{"compound": "RuO₂", "space_group": "Pa3̄", "method": "r²SCAN0", "spin moment of Ru [μB]": 1.17}
{"compound": "B2 RuGa", "space_group": "Pm-3m", "method": "OFR2", "spin moment of Ru [μB]": 0.00}
{"compound": "nine-layer rhombohedral RuBaO₃", "method": "DFT (LDA)", "spin moment of Ru [μB]": 0.00}